First-principles data

RPBE ΔSCF on r2SCAN+rVV10 geometries gives a surface W atom (bonded to H, O and 10 W; 1.2 Å below the adsorbate-free surface's top heavy atom; one of 2 alike) beside the adsorbed product of the step H2 → H* + H* (H2 dissociates at a bond to H) on W(110), with half a layer of O in threefold hollows (2×1) (coverage 0.88 per nm²) (remark: its lab check passed, but had no case like this; the product may have lower forms) a W 4f7/2 core-level binding energy relative to EF (calibrated against one experimental peak) of 31.54 eV and a W 4f7/2 binding energy shift relative to the substrate peak of 0.15 eV.